DFT results

Compound & Symmetry & Method & min. NN distance for Te [Å] \\
\hline
TeAsI & P21/m, No. 11 & HSE06+D3 & 2.687 \\